Calculated properties

tetragonal SrHfO3 in I4/mcm, Te substituting for Hf, 12.5% Te by r2SCAN+SOC (remark: doubtful: the cell's symmetry or starting geometry may have kept it from a lower structure) → theoretical widest gap near the Fermi level 2.535 eV, theoretical gap between filled and empty levels 2.535 eV [experimental value: undoped SrHfO3 (cubic perovskite, Pm-3m): band gap 6.1 eV]
monoclinic PtPdS4 in P2_1/c, #14 by DFT (LDA) → theoretical widest gap near the Fermi level 0.235 eV, theoretical gap between filled and empty levels 0.235 eV
CrGe2F6 in P-1 by DFT-HSE06 → theoretical widest gap near the Fermi level 3.308 eV, theoretical gap between filled and empty levels 3.308 eV, largest spin moment on one atom 3.357 μB
tetragonal Sr3PbTe4 in P4/mmm, #123, neutral Sr_{i} center, 32-atom supercell by DFT-r2SCAN → theoretical widest gap near the Fermi level 0.937 eV, theoretical gap between filled and empty levels 0.937 eV